DFT results

At the r²SCAN level, DyTi$_{2}$Ga$_{4}$ (space group No. 139) (remark: 4f moments left out) shows a magnetization M of 0.00 Bohr magnetons per atom. According to r²SCAN, CuMnTeO$_{6}$ (space group No. 7) has a magnetization M of 0.22 Bohr magnetons per atom. According to r²SCAN, CaMn$_{6}$Sn$_{6}$ (space group No. 191) has a magnetization M of 0.00 Bohr magnetons per atom. According to r²SCAN, Dy$_{3}$Co$_{3}$Cu (space group No. 63) (remark: 4f moments left out) has a magnetization M of 0.00 Bohr magnetons per atom.